Calculated properties

Within SevenNet-l3i5 (machine-learned potential), Th2CuAgP2O2 (space group P-4m2, tetragonal) is found to have a formation energy of -1.91 eV per atom.
LaBr2I (space group P2_1/m, monoclinic) was studied in revTPSS (remark: doubtful: it includes the strain energy of another functional's geometry), where its formation energy equals -2.02 eV per atom.
Within PBEsol, AuInGeS4 (space group I-4, tetragonal) is found to have a formation energy of -0.34 eV per atom.
HfZrGe2Se8 (space group I-4, tetragonal) was studied in vdW-DF-C09 (remark: doubtful: it includes the strain energy of another functional's geometry), where its formation energy equals -0.67 eV per atom.